{"compound": "rhombohedral AcSb5O12", "space_group": "#166", "method": "r2SCAN shifted to the HSE06 gap", "n(0)": 1.96, "ε_inf": 3.83, "n(589 nm)": 2.00, "long-wavelength birefringence": 0.007, "optical anisotropy Δn (589 nm)": 0.011, "V_d": 31}
{"compound": "monoclinic ordered AuSe0.5S0.5", "space_group": "#8", "method": "r2SCAN+rVV10 shifted to the HSE06 gap", "n(0)": 3.47, "ε_inf": 12.0, "n(589 nm)": 4.96, "long-wavelength birefringence": 1.089, "optical anisotropy Δn (589 nm)": 3.014, "direct absorption edge (α = 1 μm⁻¹) [eV]": 1.63}
{"compound": "rhombohedral Li2PbMnI6", "space_group": "#146", "method": "r2SCAN+U+rVV10 shifted to the HSE06 gap", "n(0)": 2.25, "ε_inf": 5.07, "n(589 nm)": 2.38, "long-wavelength birefringence": 0.004, "optical anisotropy Δn (589 nm)": 0.001, "V_d": 12}
{"compound": "monoclinic CaMnO2", "space_group": "#11", "method": "r2SCAN+U shifted to the HSE06 gap", "n(0)": 1.94, "ε_inf": 3.78, "n(589 nm)": 1.98, "long-wavelength birefringence": 0.011, "optical anisotropy Δn (589 nm)": 0.013, "V_d": 33}
{"compound": "Sr3Fe3SbSi2O14", "space_group": "P321", "method": "r2SCAN+U shifted to the HSE06 gap", "n(0)": 1.81, "ε_inf": 3.27, "n(589 nm)": 1.85, "long-wavelength birefringence": 0.038, "optical anisotropy Δn (589 nm)": 0.042, "V_d": 31}
{"compound": "rhombohedral K3Ce3PuO8", "space_group": "#166", "method": "r2SCAN+U shifted to the HSE06 gap", "n(0)": 1.87, "ε_inf": 3.49, "n(589 nm)": 2.40, "long-wavelength birefringence": 0.238, "optical anisotropy Δn (589 nm)": 1.315, "direct absorption edge (α = 1 μm⁻¹) [eV]": 1.97}
{"compound": "hexagonal LiMnO4·3H2O", "space_group": "#186", "method": "r2SCAN+rVV10 shifted to the HSE06 gap", "n(0)": 1.96, "ε_inf": 3.83, "n(589 nm)": 2.08, "long-wavelength birefringence": 0.031, "optical anisotropy Δn (589 nm)": 0.025, "V_d": 9.2}
{"compound": "Nb3AtBr7", "space_group": "P3m1", "method": "r2SCAN+rVV10 shifted to the HSE06 gap", "n(0)": 2.71, "ε_inf": 7.32, "n(589 nm)": 2.43, "long-wavelength birefringence": 0.311, "optical anisotropy Δn (589 nm)": 0.002, "direct absorption edge (α = 1 μm⁻¹) [eV]": 1.22}
{"compound": "orthorhombic K2CaZnP2", "space_group": "#72", "method": "r2SCAN+rVV10 shifted to the HSE06 gap", "n(0)": 2.54, "ε_inf": 6.46, "n(589 nm)": 2.93, "long-wavelength birefringence": 0.173, "optical anisotropy Δn (589 nm)": 0.235, "direct absorption edge (α = 1 μm⁻¹) [eV]": 2.37}
{"compound": "Li2AgBi3Se6", "space_group": "C2/m", "method": "r2SCAN shifted to the HSE06 gap", "n(0)": 3.67, "ε_inf": 13.5, "n(589 nm)": 4.95, "long-wavelength birefringence": 0.162, "optical anisotropy Δn (589 nm)": 0.682, "direct absorption edge (α = 1 μm⁻¹) [eV]": 1.67}
{"compound": "monoclinic Ca5CoO6", "space_group": "#12", "method": "r2SCAN+U shifted to the HSE06 gap", "n(0)": 1.87, "ε_inf": 3.50, "n(589 nm)": 1.90, "long-wavelength birefringence": 0.002, "optical anisotropy Δn (589 nm)": 0.003, "V_d": 39}
{"compound": "trigonal BaAgInF6", "space_group": "#149", "method": "r2SCAN shifted to the HSE06 gap", "n(0)": 1.48, "ε_inf": 2.19, "n(589 nm)": 1.49, "long-wavelength birefringence": 0.010, "optical anisotropy Δn (589 nm)": 0.011, "V_d": 70}
{"compound": "PbCdCoO4", "space_group": "Imma", "method": "r2SCAN+U shifted to the HSE06 gap", "n(0)": 2.26, "ε_inf": 5.12, "n(589 nm)": 2.47, "long-wavelength birefringence": 0.129, "optical anisotropy Δn (589 nm)": 0.116, "direct absorption edge (α = 1 μm⁻¹) [eV]": 1.48}
{"compound": "orthorhombic C2H2Cl2N2PbS2", "space_group": "#19", "method": "r2SCAN+rVV10 shifted to the HSE06 gap", "n(0)": 2.10, "ε_inf": 4.39, "n(589 nm)": 2.19, "long-wavelength birefringence": 0.205, "optical anisotropy Δn (589 nm)": 0.252, "V_d": 16}
{"compound": "monoclinic SrSn3Se4", "space_group": "#6", "method": "r2SCAN+rVV10 shifted to the HSE06 gap", "n(0)": 3.63, "ε_inf": 13.2, "n(589 nm)": 4.49, "long-wavelength birefringence": 0.389, "optical anisotropy Δn (589 nm)": 0.710, "direct absorption edge (α = 1 μm⁻¹) [eV]": 1.00}
{"compound": "cubic spinel CaFe2O4", "method": "r2SCAN+U shifted to the HSE06 gap", "n(0)": 2.07, "ε_inf": 4.30, "n(589 nm)": 2.16, "V_d": 15, "direct absorption edge (α = 1 μm⁻¹) [eV]": 3.48, "theoretical onset energy in excess of the band gap E_g [eV]": 0.05}
{"compound": "rhombohedral Ac2SnI2", "space_group": "#166", "method": "r2SCAN+rVV10 shifted to the HSE06 gap", "n(0)": 3.23, "ε_inf": 10.5, "n(589 nm)": 2.95, "long-wavelength birefringence": 0.709, "optical anisotropy Δn (589 nm)": 0.650, "direct absorption edge (α = 1 μm⁻¹) [eV]": 0.85}
{"compound": "szomolnokite (FeSO4·H2O)", "space_group": "#15", "method": "r2SCAN+U shifted to the HSE06 gap", "n(0)": 1.65, "ε_inf": 2.72, "n(589 nm)": 1.66, "long-wavelength birefringence": 0.062, "optical anisotropy Δn (589 nm)": 0.065, "V_d": 60, "experiment": "refractive index 1.623 (szomolnokite, at 589 nm)"}
{"compound": "monoclinic Ga2Te3", "space_group": "#14", "method": "r2SCAN+rVV10 shifted to the HSE06 gap", "n(0)": 2.93, "ε_inf": 8.56, "n(589 nm)": 3.50, "long-wavelength birefringence": 0.205, "optical anisotropy Δn (589 nm)": 0.507, "direct absorption edge (α = 1 μm⁻¹) [eV]": 1.85}
{"compound": "Ba4Te3S", "space_group": "Pmmm", "method": "r2SCAN+rVV10 shifted to the HSE06 gap", "n(0)": 2.29, "ε_inf": 5.24, "n(589 nm)": 2.49, "long-wavelength birefringence": 0.006, "optical anisotropy Δn (589 nm)": 0.012, "direct absorption edge (α = 1 μm⁻¹) [eV]": 2.61}
{"compound": "orthorhombic Ba2MgBiSb", "space_group": "#36", "method": "r2SCAN+rVV10 shifted to the HSE06 gap", "n(0)": 3.10, "ε_inf": 9.60, "n(589 nm)": 4.09, "long-wavelength birefringence": 0.059, "optical anisotropy Δn (589 nm)": 0.250, "direct absorption edge (α = 1 μm⁻¹) [eV]": 1.37}
{"compound": "tetragonal Sr2InMoO6", "space_group": "#139", "method": "r2SCAN+U shifted to the HSE06 gap", "n(0)": 2.12, "ε_inf": 4.50, "n(589 nm)": 2.18, "long-wavelength birefringence": 0.083, "optical anisotropy Δn (589 nm)": 0.139, "direct absorption edge (α = 1 μm⁻¹) [eV]": 3.32}
{"compound": "Mg6NiCoO8", "space_group": "P4/mmm", "method": "r2SCAN+U shifted to the HSE06 gap", "n(0)": 1.81, "ε_inf": 3.26, "n(589 nm)": 1.83, "long-wavelength birefringence": 0.030, "optical anisotropy Δn (589 nm)": 0.037, "V_d": 43}
{"compound": "orthorhombic Fr2MgSe2", "space_group": "#72", "method": "r2SCAN+rVV10 shifted to the HSE06 gap", "n(0)": 2.02, "ε_inf": 4.09, "n(589 nm)": 2.11, "long-wavelength birefringence": 0.028, "optical anisotropy Δn (589 nm)": 0.032, "V_d": 15}